Calculated properties

formula	space group	system	theory	remark	result
clean AlN(10-10)	-	reaction PH3(g) → PH2* + H* (dissociative adsorption; PH2 goes to the Al atom and H to the N atom) at two top atoms that face each other across a trough (bare Al and bare N), 1.23 nm² cell	rev-vdW-DF2//r2SCAN+rVV10	r2SCAN+rVV10 missed its lab check on barriers	activation barrier (from the adsorbed state) 0.30 eV; transition-state energy (relative to the separated reactants) -0.78 eV; reverse barrier 0.96 eV
HfZrO4	Pc	C dopant on an O site paired with a Si dopant on a Hf site, polar orthorhombic phase, Hf and Zr in alternate (001) planes, charge +2, at a 4-fold site of O, C1 symmetry, local vibrational mode: the 2nd highest of 3, mainly a stretch of O-Si	DFT-r2SCAN	its lab check passed, but had no case like this; may lie within the host's longitudinal optical band	isotope shift of the harmonic wavenumber (¹³C in place of ¹²C at the defect's C) -0.9 cm-1; isotope shift of the harmonic wavenumber (³⁰Si in place of ²⁸Si at the defect's Si) -5.6 cm-1; isotope shift of the harmonic wavenumber (¹⁸O in place of ¹⁶O at an O 1.69 Å from the defect's Si) -19.5 cm-1
alpha-cristobalite SiO2 (101) surface carrying 4.9 × 10¹⁴ single silanols/cm²	-	band of the C-O stretch of CO bonded to Ru (the lower in wavenumber of 2 such; one mode per cell) at the reacting site before the step O-Ru(C5H5)(CO)2* + H2O → O-Ru(OH)(CO)2* + CpH (earlier: RuCpEt(CO)2 binds at O-H and loses Et as C2H6), A_cell = 1.6 nm²	DFT-PBEsol	not checked against measurements	infrared intensity (per cell, field normal to the surface) 40 km/mol
beta-Ga2O3	C2/m	Ti on Ga's site next to interstitial H, charge +1, spin 1/2, on the Ga site with 6 O at a mean 2.00 Å, about C1 symmetry, nucleus: Ga with 4 O at 1.83 to 1.86 Å, 3.33 Å from the atom with the most spin	DD-PBE0 on HSE06 geometries	the sign means little, as η is near 1	quadrupole coupling eQVzz/h of ⁶⁹Ga -14.8 MHz
a-InGaZnO (In:Ga:Zn = 3:2:1)	-	13 non-hydroxyl O atoms (those within 4 Å of the defect) at interstitial H (charge +1; as a hydroxyl; nearest metals Ga at 2.5 Å, In at 2.6 Å, In at 2.8 Å, In at 3.1 Å and In at 3.3 Å)	DFT-r2SCAN	not checked against measurements; a learned potential made the glass; without the cell's charged background, about 0.2 eV higher per unit of positive charge	mean initial-state O 1s binding-energy shift (relative to the same atoms without the defect) 0.14 eV
Si2N2O	Cmc21	P on Si's site, net spin 0 μB at charge +1 and 1 μB at charge 0	DD-r2SCAN	one charge is never the lowest (negative U); the carrier changes its orbital on the way; such barriers missed their lab check, and real ones can be far lower	classical capture barrier from the configuration-coordinate curves (hole capture at charge 0) 1.69 eV
amorphous In-Ga-Zn oxide (In:Ga:Zn = 4:2:3)	-	O atom (of those within 4 Å) whose 1s level changes most at an O vacancy (charge 0)	HSE06 on r2SCAN geometries	such values missed their lab check; a learned potential made the glass; some sites may ionize in a larger cell; some sites include a lasting rearrangement of the glass	size of the quadrupole coupling C_Q of ¹⁷O (mean over the 4 sites where it's bonded to 1 In, 1 Ga and 1 Zn) 4.37 MHz
gaseous Ni(MeCp)(allyl)	-	name: (allyl)(methylcyclopentadienyl)nickel	binary-encounter-Bethe (BEB) theory on G0W0 levels//ωB97X-D3(BJ)	not checked against measurements	electron-impact ionization rate coefficient (Maxwellian electrons, kT = 2 eV) 1.3e-15 m³/s; electron-impact ionization rate coefficient (Maxwellian electrons, kT = 3 eV) 7.8e-15 m³/s; electron-impact ionization rate coefficient (Maxwellian electrons, kT = 5 eV) 4.2e-14 m³/s; electron-impact ionization rate coefficient (Maxwellian electrons, kT = 10 eV) 2e-13 m³/s
baddeleyite (ZrO2)	-	Si dopant on a Zr site paired with H at an interstitial site, charge 0, spin 1/2, about C1 symmetry, nucleus: Si with 3 O at 1.63 to 1.66 Å and 1 Zr at 2.87 Å, part of the defect and with the most spin	r2SCAN on HSE06 geometries	this charge is never the stable one; the isotropic part lacks core polarization	isotropic ²⁹Si hyperfine coupling a -1055 MHz; axial ²⁹Si hyperfine coupling b (A∥ = a + 2b) -55.0 MHz
wurtzite AlN with In on 16.7% of the cation sites and La on 16.7% of the cation sites	-	stress-free, one quasi-random Al32In8La8N48 cell, lowest unconstrained path found for polarization reversal in 48 formula units	HSE06 on r2SCAN+rVV10 geometries	not checked against measurements	switching barrier 37.0 meV per formula unit
hexagonal TaN	P-6m2	migration of the Be interstitial	RPBE on r2SCAN geometries	not checked against measurements	migration barrier (within the (001) plane) 3.92 eV; upper bound on the migration barrier (in all three dimensions) 5.23 eV; solution energy at the highest saddle (against bulk Be) 7.04 eV
SiH2(NEt2)2 adsorbed on fluorinated rutile TiO2(110), with 5.2 terminal F and 5.2 bridging F per nm²	-	0.65 intact molecules per nm²	r2SCAN+rVV10	the gap nearly closes, so it's sensitive to the cell and method; the surface is metastable, as it has a lower form; at best metastable, as a reacted form is lower in r2SCAN+rVV10	net Bader charge on the adsorbate 0.72 e; vacuum level shift on adsorption -1.80 eV; magnitude of the adsorbate's Hirshfeld spin moment 0.69 μB